rhombohedral Cu4SrAs2 [R-3m] (at the r2SCAN equilibrium geometry) was studied in LAK, where its areal ballistic conductance for transport normal to the (0001) plane equals 0.185 ×10¹⁵ S/m², its areal ballistic conductance for transport normal to the (10-10) plane equals 0.232 ×10¹⁵ S/m², its areal ballistic conductance for transport normal to the (11-20) plane equals 0.227 ×10¹⁵ S/m² and its areal ballistic conductance for transport normal to the (10-11) plane equals 0.236 ×10¹⁵ S/m². Mg(Si) in low quartz (SiO2) (charge -2, atom: O with 1 Si at 1.55 Å and 1 Mg at 1.90 Å, 1.9 Å from the defect) was studied in HSE06 ΔSCF on r²SCAN geometries (remark: such values missed their lab check), where its O 1s XPS chemical shift relative to the defect-free host equals -4.36 eV. Within RPBE, orthorhombic Ga [Cmcm] (remark: not checked against measurements; the lattice has imaginary phonons at 295 K in one or more functionals) is found to have a SF, summed over both spins of 43.1 Å⁻², a mean Fermi velocity vF of 15.0 ×10⁵ m/s and a density of states at the Fermi level of 0.390 states/(eV atom). Mg(Ni) in cubic NiSi2 [Fm-3m] was studied in DFT (PBEsol) (remark: not checked against measurements), where its relaxation volume ΔV_rel equals 17.0 Å^3, its dE_f/dε for biaxial strain in the (001) plane, tension positive equals -97 meV/% and its slope of defect formation energy vs. axial tensile strain, uniaxial stress in the [100] direction equals -28 meV/%. The reaction Hf-N + H2O → Hf-OH + H-N of one molecule with one Hf-N bond in Hf2Si2O5N2 with an amorphous structure (mean from a sample of 3 typical bonds) was studied in r²SCAN on r²SCAN+rVV10 geometries (remark: barely checked against measurements; a learned potential made the glass; probably about 0.2 eV too low, to judge by coupled cluster on molecules; the search is unsure in glasses with a metal; many such bonds gave no path; at some sites the attacked bond doesn't fully break; at some sites a higher saddle may lie on the way), where its reaction barrier measured from the free molecule and the empty glass equals 0.95 eV. Ir(Al) in α-Al2O3 (μ_tot(q = 0) = 0 μB, μ_tot(q = -1) = 1 μB) was studied in DD-r²SCAN (remark: from an extrapolated curve; such barriers missed their lab check, and real ones can be far lower), where its height of the crossing point above the initial-state minimum in the configuration coordinate diagram, electron capture at q = 0 equals 0.12 eV. Within ωB97M-V/SMD//B3LYP-D4, the first intermediate in the aqueous cleavage of the B-O bond of B(OH)2-OSi(OH)3 (a cluster model of borosilicate glass) by water (helped by H3PO4) (3 further explicit waters, etchant at 1 mol/L, associative path; at this point: adduct) is found to have a B-O WBO (bond to leaving group) of 0.77, a partial charge on the central B from IAO population analysis of 0.89 e and a q_IAO(leaving O) of -0.89 e. a free-standing (001) slab of tetragonal (P42/nmc) Hf0.5Zr0.5O2 with 6 cation layers (indexing cell: 3.6 × 3.6 × 5.2 Å, cation order: alternating Hf/Zr planes, HF coverage: 1 per 26 Å² cell on each face) was studied in one-shot HSE06 on r²SCAN+rVV10 orbitals and geometries (remark: not checked against measurements), where its E_rel of the parent crystal (reference: bulk monoclinic P21/c) equals 125.5 meV per cation. Within r²SCAN+rVV10, the reaction Si-O + HCl → Si-Cl + H-O of one molecule with one Si-O bond in organosilicate glass (SiCOH) with two methyl groups to three Si (modelled as Si27C18O45H54) (at one 1.65 Å bond picked for a low transition state, with the attacked Si bonded to 3 O and 1 C, and the leaving O to 2 Si at an angle of 127° to the bond) (remark: the glass is a bond-switching model) is found to have a computed gamma-point energy gap of the simulation cell before exposure to the molecule of 6.12 eV, a computed band gap Eg of the simulation cell (Γ point, pre-reactive complex) of 6.16 eV, a computed zone-center band gap of the transition-state supercell of 5.82 eV and a computed Eg (supercell, Γ, product state) of 6.17 eV. the gas-phase reaction ZrI4 → ZrI3 + I was studied in ωB97M-V//PBE0-D3(BJ) (remark: not checked against measurements), where its 298 K enthalpy of reaction equals 305.9 kJ/mol. The band of the scissor of BH2 bonded to two Si (one mode per cell) at the reacting site after the step BH3(g) + H* → BH2* + H2(g) (at a surface Si atom) on H-terminated Si(001)-(2×1) (lateral cell size 2.4 nm²) was studied in r²SCAN+rVV10 (remark: the product may have lower forms), where its harmonic vibrational frequency equals 1070 1/cm and its vibrational wavenumber in the harmonic approximation with hydrogen exchanged for deuterium equals 826 1/cm. CH3Cl adsorbed on the Al/Ir termination of IrAl(110) was studied in rev-vdW-DF2 (remark: this method missed its lab check on binding energies), where its harmonic free energy of adsorption at 10 Pa and 200 °C equals 0.67 eV, its harmonic free energy of adsorption at 10 Pa and 300 °C equals 0.89 eV and its harmonic free energy of adsorption at 10 Pa and 400 °C equals 1.10 eV. Al-terminated θ-CuAl2(001) with one Cu atom 1.0 Å below the surface replaced by F (F does not stay on-site when relaxed) was studied in RPBE on rescaled rev-vdW-DF2 geometries (remark: the same calculation in rev-vdW-DF2 missed its lab check on pure metals), where its E_sub (F from HF(g) − ½H2(g), Cu to Cu(s)) equals -0.37 eV and its energy change on moving the impurity to this site from an equivalent site 3.5 Å below the surface equals -1.52 eV. The reaction C2F3O2* + H* → CF3COOH at a full inhibitor layer of CF3COOH (bound by CF3COOH + OH* → C2O2F3* + H2O; 4.2 per nm²) on a-HfO2 slab with 6.7 surface OH per nm² (lateral cell area: 1.19 nm²) was studied in transition-state theory on optB88-vdW//r²SCAN+rVV10 (remark: r2SCAN+rVV10 missed its lab check on layers' densities and losses; an upper limit; one patch of a glass that a learned potential made), where its Ea(forward, 250 °C) in the Arrhenius rate law equals 1.49 eV and its decadic logarithm of the rate constant for the forward step in s⁻¹ at 250 °C equals -1.6. Within DFT (PBEsol), v(Zr) in cubic ZrAl3 [Pm-3m] (remark: the same calculation in r2SCAN missed its lab check on diffusion in compounds) is found to have an Em of 3.40 eV and a sum of defect formation energy and migration barrier, stoichiometric crystal at 300 °C of 4.16 eV. Within PBEsol on r²SCAN geometries, Ti on Ru's site in amorphous Ru37Ta37N26 (mean over sites) (remark: not checked against measurements; a learned potential made the glass; only 2 sites gave a value) is found to have an energy of substitution with Ti and Ru chemical potentials taken from the bulk elements of -0.67 eV. Within DFT (r2SCAN), the I2 stacking fault on (0001) in ZnO [P63mc] (under 3% compressive strain along the plane's normal, counting the work against that constant stress, repeated every 51 Å) (remark: not checked against measurements) is found to have a computed band-gap shrinkage of 0.087 eV, a valence band maximum relative to that of the perfect crystal of 0.052 eV and a conduction-band-edge shift with respect to the defect-free crystal, ΔE_CBM of -0.035 eV. N(Al) in wurtzite AlN [P6_3mc] (charge -3, spin 1/2, about C1 symmetry, nucleus: Al with 4 N at 1.83 to 1.90 Å, 3.64 Å from the atom with the most spin) was studied in PBEsol on HSE06 geometries (remark: the isotropic part lacks core polarization), where its isotropic hyperfine parameter a for ²⁷Al equals 6.42 MHz and its ²⁷Al dipolar hyperfine coupling b (A∥ = a_iso + 2b) equals 0.54 MHz. Within r²SCAN+rVV10 on rescaled r²SCAN geometries, N(i) in cubic Pd [Fm-3m] (N2 partial pressure of 1 bar, provided no compound precipitates) (remark: the same calculation in r2SCAN missed its lab check on heats of solution; run without spin, though r2SCAN would give the crystal moments) is found to have a log₁₀ ceq (dissolved N atoms per host atom, T = 100 °C) of -20.2, a log₁₀ ceq (dissolved N atoms per host atom, T = 400 °C) of -13.0 and a log₁₀ ceq (dissolved N atoms per host atom, T = 800 °C) of -9.6. The reaction O-H* + RuCpEt(CO)2 → O-RuEt(CO)2* + CpH (RuCpEt(CO)2 = dicarbonyl(cyclopentadienyl)(ethyl)ruthenium) on hydroxylated m-ZrO2(-111), bridging OH coverage 4.5 nm⁻² (1.33 nm² surface unit cell, gas-phase pressure of 10 Pa) was studied in transition-state theory on optB88-vdW//r²SCAN+rVV10 (remark: r2SCAN+rVV10 missed its lab check on sticking probabilities), where its Arrhenius activation energy referenced to the adsorbed state at 250 °C equals 1.02 eV, its log10 of the first-order rate constant for reaction of the adsorbed species, in s⁻¹, at 250 °C equals 3.7, its log10 of the reverse rate constant in s⁻¹ at 250 °C equals 12.0 and its log10 γ (γ = reaction probability per collision) at 250 °C equals -9.3. Within RPBE//rev-vdW-DF2, the reaction of Rh(CH2CHCHCH2)* with O* forming Rh* and CH2CHCHCH2O* on Rh(211) (remark: the saddle is only one stage's, and another may be higher; DFT didn't follow the whole path) is found to have an E_act vs. separately adsorbed reactants of 2.09 eV. Within r²SCAN with HSE06 band edges, Mo(i) in sinoite (Si2ON2) (under the most favourable growth conditions for the dopant, Δμ_Mo = 0 eV relative to the elemental phase) (remark: a lower state may be missing; an unsure finite-size correction; not checked against measurements) is found to have a formation energy E_f of the defect with charge +4 for a Fermi level at the top of the valence band of -0.40 eV, a formation energy E_f of the defect with charge +3 for a Fermi level at the top of the valence band of -1.16 eV, a formation energy E_f of the defect with charge +2 for a Fermi level at the top of the valence band of -0.25 eV, a formation energy E_f of the defect with charge -3 for a Fermi level at the top of the valence band of 21.82 eV and a formation energy E_f of the defect with charge -4 for a Fermi level at the top of the valence band of 28.49 eV. Within PBE0-D3(BJ)/SMD//B3LYP-D4 with no outer waters, the ligand exchange reaction [Fe(H2O)6]²⁺ + C3H4N2 → [Fe(C3H4N2)(H2O)5]²⁺ + H2O in water (ligand, in any protonation state: pyrazole) (remark: the same calculation in ωB97M-V/SMD missed its lab check; the method's mean absolute error on like measurements is 8.8 log units) is found to have a log stability constant (log₁₀ K) at 25 °C of 2.2. Within DFT-LDA, CaTiO3 (perovskite) (epitaxial (110) film, 0% in-plane biaxial strain, P-1 symmetry, axes apc ≤ bpc) (remark: not checked against measurements) is found to have an a of 3.758 Å, a lattice constant b of 3.774 Å, a c of 3.767 Å, a V_cell/Z of 53.42 Å^3, a mean bridging-anion bond angle between neighbouring octahedra of 153.1 deg and a maximum angular distortion of the unit cell from 90° of 0.5 deg. Within r²SCAN on r²SCAN+rVV10 geometries, a C atom (bonded to O and Co; C-O 1.16 Å, C-Co 1.72 Å) of intact adsorbed dicobalt hexacarbonyl tert-butylacetylene on bare amorphous InGaZnO4 substrate (θ = 0.86 nm⁻²) (remark: one small patch, and a learned potential made the glass) is found to have a net Bader charge of the carbon atom in the ground state of 0.99 e. the loss of one H atom from adsorbed CH3CH2CH2CH2 to the Pt(111) surface, leaving CH3CH2CH2CH* and H* was studied in r²SCAN+rVV10//rev-vdW-DF2 (remark: not checked against measurements), where its ΔE_rxn (species adsorbed separately) equals -0.10 eV. CH3 adsorbed on the Hf/N termination of HfN(100) was studied in rev-vdW-DF2 (remark: this method missed its lab check; the program warned about an electronic state), where its ΔE_ads (negative for stable adsorption) equals -2.48 eV and its E_form using CH4 gas and H2 gas as references equals -0.02 eV. wurtzite-structure Al0.83Sc0.17N with 12.5% of its cation sites occupied by In (stress-free, Al34Sc8In6N48 SQS supercell, one configuration) was studied in DFT-LDA, where its √(C33^D/ρ) equals 8.69 km/s. Within DFT (r2SCAN), the self-trapped-hole peroxide state (q = +2) in amorphous Ga2O3 (on atoms within a few Å of an O site at the top of the valence band, originally bonded to Ga at 1.78 Å, Ga at 1.78 Å, Fermi level at the conduction band minimum, against the perfect film) (remark: a learned potential made the glass; not checked against measurements, and a related check on crystals missed; one site in one model) is found to have a ΔEf (charge +2) of 4.88 eV. the He + Cu system (two neutral atoms in free space) (most stable electronic state found, E = 0 for the dissociated atoms) was studied in scalar-relativistic r²SCAN (remark: not checked against measurements), where its interaction energy ΔE_int at 0.6 Å equals 70.19 eV, its interaction energy ΔE_int at 0.7 Å equals 41.32 eV, its interaction energy ΔE_int at 0.8 Å equals 24.38 eV, its interaction energy ΔE_int at 0.9 Å equals 14.34 eV, its interaction energy ΔE_int at 1 Å equals 8.424 eV and its interaction energy ΔE_int at 1.1 Å equals 4.983 eV. an adlayer of AlF on the Al-terminated (110) surface of Al3Ti (simulation cell of 1.4 nm² in the surface plane) was studied in RPBE//rev-vdW-DF2 (remark: not checked against measurements), where its ΔE_ads per adsorbate (mean, 0.7 nm^-2, negative = exothermic) equals -1.65 eV, its ΔE_ads per adsorbate (mean, 2.1 nm^-2, negative = exothermic) equals -1.68 eV, its ΔE_ads per adsorbate (mean, 6.4 nm^-2, negative = exothermic) equals -1.63 eV and its ΔE_ads per adsorbate (mean, 8.6 nm^-2, negative = exothermic) equals -1.60 eV. Within DFT (r2SCAN), bcc-Mo(110)/O/bcc-Mo(110) with an interfacial O areal density of 21.4 nm⁻² (stack given from the bottom upwards, close-packed rows aligned) (remark: an idealized interface; a lower structure may exist) is found to have a σ_Bader(O) of -24.4 e/nm².